CaCl2 (Fm-3m), (110) surface, 11.7 Å film by DFT-PBE => electron affinity 1.65 eV
tetragonal SnCuO$_2$ (No. 99), atomically thin sheet, N = 3 layers by PBE+D3(BJ) (remark: doubtful: the k-mesh, or the interpolation on it, may be too coarse) => E$_{vac}$ − E$_F$ 5.04 eV
monoclinic PdNiSi$_2$ (No. 4), (001) slab, slab thickness = 4.6 Å by DFT-PBEsol => E$_{vac}$ − E$_F$ 4.81 eV
tetragonal ordered In$_{0.25}$Ga$_{0.25}$Al$_{0.5}$Sb (No. 121) by PET-OMat-S (machine-learned potential) => B$_0$ 45 GPa
monoclinic ordered Ge$_{0.4}$Si$_{0.6}$ (No. 12) by HSE03 => calculated largest E$_g$ near the Fermi energy 0.922 eV, calculated HOMO-LUMO gap 0.922 eV
orthorhombic AgTlSe (No. 62), (010) slab, slab thickness = 6.9 Å by DFT (LDA) => electron affinity 4.18 eV
monoclinic B$_2$Nb$_2$S$_7$O (No. 8) by DFT (LDA) (remark: doubtful: it includes the strain energy of another functional's geometry) => energy of mixing ΔE$_{mix}$ (reference states: BNbO$_4$ and BNbS$_4$, both in space group I41/amd) 110.7 meV/atom
hexagonal ordered Ta$_{0.5}$Nb$_{0.5}$C (No. 187), (11$\bar{2}$0) slab, slab thickness = 3.7 Å by DFT-PBEsol => γ$_{surf}$ 2.36 J m⁻²
TaVO5 (Pnma), neutral H interstitial, 28-atom cell by DFT-r2SCAN => net spin magnetisation per cell 1 Bohr magnetons, largest single-site spin moment (m$_{max}$) 0.374 Bohr magnetons
monoclinic ordered MoS$_{1.5}$Se$_{0.5}$ (No. 11), atomically thin sheet, N = 2 layers by rev-vdW-DF2 => electron affinity 4.65 eV
NbW3 (Cmmm), neutral W-on-Nb antisite, 36-atom cell, W-rich by PET-OMat-S (machine-learned potential) => formation energy -0.12 eV
B-type Sc2O3 (C2/m), (100) surface, 4.3 Å film by DFT-PBEsol => valence band maximum below the vacuum level 5.82 eV
NiSi, film with its surfaces parallel to the (010) planes, ≈8-Å-thick layer by DFT-PBE => E$_{vac}$ − E$_F$ 4.97 eV
orthorhombic ordered Si$_{1.5}$Ge$_{0.5}$C (No. 44) by DFT-PBEsol => average volume per atom 13.0 Å³ per atom
trigonal ordered CdSe$_{0.5}$Te$_{0.5}$ (No. 156), (11$\bar{2}$0) slab, slab thickness = 6.8 Å by HSE06@PBE => calculated lowest direct bandgap 2.311 eV
orthorhombic PdAuSn$_8$ (No. 21), (010) slab, slab thickness = 17.3 Å by r2SCAN+rVV10 (remark: doubtful) => density of electronic states g(E) within roughly 0.2 eV on either side of the Fermi level 0.422 states/eV per atom